K2NaInAs2 (Ibam, #72), temperature: 300, doping: 20 by r2SCAN with spin-orbit coupling -> transport effective mass of electrons for n = 10²⁰ cm⁻³ at room temperature 0.25 m0, n-type PF_max (300 K, τ = 10 fs) 1.6 μW/(cm K²), n-type PF_max (best axis, 300 K, τ = 10 fs) 1.7 μW/(cm K²), p-type conductivity mass at room temperature and a doping level of 10²⁰ cm⁻³ 1.32 m0, (S²σ)_max for hole doping (CRTA, τ = 10 fs, T = 300 K) 6.1 μW/(cm K²), peak thermoelectric power factor (PF) for holes along the most favourable axis at room temperature with a constant relaxation time of 10 fs 11.1 μW/(cm K²)
Cs2SrSn4 (P2_1/m, #11), temperature: 300, doping: 20 by r2SCAN with spin-orbit coupling -> transport effective mass of electrons for n = 10²⁰ cm⁻³ at room temperature 0.88 m0, n-type PF_max (300 K, τ = 10 fs) 18.0 μW/(cm K²), n-type PF_max (best axis, 300 K, τ = 10 fs) 37.7 μW/(cm K²), p-type conductivity mass at room temperature and a doping level of 10²⁰ cm⁻³ 0.55 m0, (S²σ)_max for hole doping (CRTA, τ = 10 fs, T = 300 K) 11.7 μW/(cm K²), peak thermoelectric power factor (PF) for holes along the most favourable axis at room temperature with a constant relaxation time of 10 fs 29.2 μW/(cm K²)
LiCaBi (P-62m), temperature: 300, doping: 20 by r2SCAN meta-GGA -> transport effective mass of electrons for n = 10²⁰ cm⁻³ at room temperature 0.33 m0, Fermi surface complexity factor at room temperature for an electron concentration of 10²⁰ cm⁻³ 1.8, n-type PF_max (best axis, 300 K, τ = 10 fs) 9.7 μW/(cm K²), p-type conductivity mass at room temperature and a doping level of 10²⁰ cm⁻³ 0.43 m0, p-type Fermi surface complexity factor Nv*K* at 10²⁰ cm⁻³ and 300 K 1.4, peak thermoelectric power factor (PF) for holes along the most favourable axis at room temperature with a constant relaxation time of 10 fs 3.9 μW/(cm K²)
CsMgBi (P4/nmm, #129), temperature: 300, doping: 20 by r2SCAN with spin-orbit coupling -> transport effective mass of electrons for n = 10²⁰ cm⁻³ at room temperature 0.31 m0, n-type PF_max (300 K, τ = 10 fs) 3.8 μW/(cm K²), n-type PF_max (best axis, 300 K, τ = 10 fs) 5.0 μW/(cm K²), p-type conductivity mass at room temperature and a doping level of 10²⁰ cm⁻³ 0.41 m0, (S²σ)_max for hole doping (CRTA, τ = 10 fs, T = 300 K) 4.1 μW/(cm K²), peak thermoelectric power factor (PF) for holes along the most favourable axis at room temperature with a constant relaxation time of 10 fs 5.9 μW/(cm K²)
La3Au3Sb4 (I-43d, #220), temperature: 300, doping: 20 by r2SCAN meta-GGA -> transport effective mass of electrons for n = 10²⁰ cm⁻³ at room temperature 0.38 m0, Fermi surface complexity factor at room temperature for an electron concentration of 10²⁰ cm⁻³ 4.2, n-type PF_max (best axis, 300 K, τ = 10 fs) 12.4 μW/(cm K²), p-type conductivity mass at room temperature and a doping level of 10²⁰ cm⁻³ 1.20 m0, p-type Fermi surface complexity factor Nv*K* at 10²⁰ cm⁻³ and 300 K 2.6, peak thermoelectric power factor (PF) for holes along the most favourable axis at room temperature with a constant relaxation time of 10 fs 11.3 μW/(cm K²)
K3Cu3Sb2 (R-3m, #166), temperature: 300, doping: 20 by r2SCAN meta-GGA -> transport effective mass of electrons for n = 10²⁰ cm⁻³ at room temperature 0.44 m0, Fermi surface complexity factor at room temperature for an electron concentration of 10²⁰ cm⁻³ 4.9, n-type PF_max (best axis, 300 K, τ = 10 fs) 18.5 μW/(cm K²), p-type conductivity mass at room temperature and a doping level of 10²⁰ cm⁻³ 1.12 m0, p-type Fermi surface complexity factor Nv*K* at 10²⁰ cm⁻³ and 300 K 7.3, peak thermoelectric power factor (PF) for holes along the most favourable axis at room temperature with a constant relaxation time of 10 fs 46.6 μW/(cm K²)
RaCu4SnSe4 (Amm2, #38), temperature: 300, doping: 20 by r2SCAN with spin-orbit coupling -> transport effective mass of electrons for n = 10²⁰ cm⁻³ at room temperature 0.56 m0, n-type PF_max (300 K, τ = 10 fs) 9.3 μW/(cm K²), n-type PF_max (best axis, 300 K, τ = 10 fs) 15.1 μW/(cm K²), p-type conductivity mass at room temperature and a doping level of 10²⁰ cm⁻³ 0.83 m0, (S²σ)_max for hole doping (CRTA, τ = 10 fs, T = 300 K) 11.7 μW/(cm K²), peak thermoelectric power factor (PF) for holes along the most favourable axis at room temperature with a constant relaxation time of 10 fs 19.6 μW/(cm K²)